Within AM05, Au substituting for Nb in WC-type NbN in P-6m2 (1 in 27) (remark: doubtful: the average over energy may be far from the value at the Fermi level itself, and can even change the other way) is found to have a N(E) within ~0.4 eV of E_F of 0.150 states/eV per atom.
A neutral missing palladium atom (11-fold site) in AlPd7Ge2 in No. 139 (30-atom cell, from the pure elements) was studied in r2SCAN, where its E_form equals 1.40 eV.